Task: estimate the DFT (r2SCAN) result for the (001) surface of MnNa2Cl4 (Pbam).
Answer: surface energy 0.28 J/m²

Q: What does r2SCAN+rVV10 give for the (121) surface of Sc4SiTe3 (P2/c)?
A: The surface energy is 0.70 J/m².

Task: estimate the r2SCAN+rVV10 result for the (11-1) surface of Sn3SrSe4 (Pm).
Answer: surface energy 0.44 J/m²

Task: estimate the r2SCAN+rVV10 result for the (100) surface of SnSrGeO5 (C2/c).
Answer: surface energy 0.86 J/m²

Q: What does r2SCAN+U give for the (100) surface of CoTmO3 (Pnma) (spin-unpolarized)?
A: The surface energy is 2.00 J/m².

Task: estimate the DFT (r2SCAN) result for the (-112) surface of Ti3HfO8 (P-1).
Answer: surface energy 1.05 J/m²

Task: estimate the DFT (r2SCAN) result for the (101) surface of GaCuGeTe4 (I-4).
Answer: surface energy 0.39 J/m²

Task: estimate the r2SCAN+U result for the (10-11) surface of α-quartz BeF2.
Answer: surface energy 0.82 J/m²

Q: What does DFT (r2SCAN) give for the (121) surface of AlDyO3 perovskite?
A: The surface energy is 1.70 J/m².

Task: estimate the r2SCAN+rVV10 result for the (2-1-12) surface of Pt7Au2 (P-31m).
Answer: surface energy 1.98 J/m²

Task: estimate the DFT (r2SCAN) result for the (201) surface of Zr4ScN4 (C2/m).
Answer: surface energy 1.79 J/m²

Task: estimate the DFT (r2SCAN) result for the (101) surface of Be2MgSe3 (Cc).
Answer: surface energy 0.48 J/m²